compound  space group  case  functional  remark  result
rock-salt ScN  Fm-3m  +3% biaxial strain in the (001) plane  SevenNet-0 (machine-learned potential)  -  lowest optical phonon at the zone centre (negative if imaginary) 171.2 cm⁻¹
Mg2Bi  P6/mmm  -  SevenNet-0 (machine-learned potential)  doubtful: it relaxed to a cell whose proportions differ from the given one's by over 8%  lowest optical phonon at the zone centre (negative if imaginary) -106.6 cm⁻¹
NbPtSe4  P2/m  -  GFN1-xTB (tight binding)  -  lowest optical phonon at the zone centre (negative if imaginary) -109.2 cm⁻¹
ordered Zr0.5Ti0.5SeTe  -  two-dimensional crystal, isotropic in-plane strain of +1.5%  r2SCAN meta-GGA  -  lowest optical phonon at the zone centre (negative if imaginary) -67.22 cm⁻¹
ZrPtSi  F-43m  -  PET-OMat-S+D3(BJ) (machine-learned potential)  -  lowest optical phonon at the zone centre (negative if imaginary) 217.4 cm⁻¹
NiSi2  Fm-3m  +1.5% biaxial strain in the (001) plane  GFN1-xTB (tight binding)  -  lowest optical phonon at the zone centre (negative if imaginary) 162.0 cm⁻¹
ordered Sc0.5In0.5N  P4/mmm  -  RPBE  -  lowest optical phonon at the zone centre (negative if imaginary) 140.1 cm⁻¹
ordered Ga0.5Al0.5P  R3m  -  DFT (PBE)  -  lowest optical phonon at the zone centre (negative if imaginary) 93.83 cm⁻¹
Ac2ZnPb  Fm-3m  -  DFT-LDA  -  lowest optical phonon at the zone centre (negative if imaginary) 79.38 cm⁻¹
4H-Cu  P63/mmc  -  EAM (force field)  -  lowest optical phonon at the zone centre (negative if imaginary) 67.24 cm⁻¹
C15 ScAl2  Fd-3m  -  PW91  -  lowest optical phonon at the zone centre (negative if imaginary) 158.8 cm⁻¹
ordered Hg0.5Zn0.5Se  R3m  (0001) biaxial strain, ε = -1%  Stillinger-Weber (force field)  -  lowest optical phonon at the zone centre (negative if imaginary) 57.30 cm⁻¹
SnO2  Pbcn  keeping the TiO2 lattice  DFT (PBE)  -  lowest optical phonon at the zone centre (negative if imaginary) 65.24 cm⁻¹
ThAl  Cmcm  -  DFT (PBEsol)  -  lowest optical phonon at the zone centre (negative if imaginary) 79.97 cm⁻¹
RuSi2  Fm-3m  keeping the CoSi2 lattice  DFT (PBE)  -  lowest optical phonon at the zone centre (negative if imaginary) 373.6 cm⁻¹
TiC2O6  C222  -  DFT (PBEsol)  -  lowest optical phonon at the zone centre (negative if imaginary) -98.34 cm⁻¹
HfTaSi2  P4/mmm  -  DFT (PBEsol)  -  lowest optical phonon at the zone centre (negative if imaginary) 61.58 cm⁻¹
ordered MoSi0.5Ge1.5  Amm2  -  PET-OMat-S (machine-learned potential)  -  lowest optical phonon at the zone centre (negative if imaginary) 144.2 cm⁻¹
BaPbHf2O6  P4/mmm  -  DFT (PBEsol)  -  lowest optical phonon at the zone centre (negative if imaginary) -75.07 cm⁻¹; mean electronic relative permittivity 5.559; long-wavelength refractive index (mean over directions) 2.358; birefringence (extraordinary less ordinary index) -0.025
PtSe2  -  two-dimensional crystal, -0.5% in-plane uniaxial strain perpendicular to the shortest lattice vector  GFN1-xTB (tight binding)  -  lowest optical phonon at the zone centre (negative if imaginary) 145.1 cm⁻¹
Ba6N2PSb  P4/mmm  -  PET-OMat-S (machine-learned potential)  -  lowest optical phonon at the zone centre (negative if imaginary) -130.7 cm⁻¹
Ru2PtNiSi4  Pm  -  SevenNet-0 (machine-learned potential)  -  lowest optical phonon at the zone centre (negative if imaginary) 80.13 cm⁻¹
Zn3S2Te  I-4m2  (001) biaxial strain, ε = -4.5%  r2SCAN meta-GGA  -  lowest optical phonon at the zone centre (negative if imaginary) 58.48 cm⁻¹
TiTaGeSi3  C2  -  SevenNet-l3i5 (machine-learned potential)  -  lowest optical phonon at the zone centre (negative if imaginary) 118.9 cm⁻¹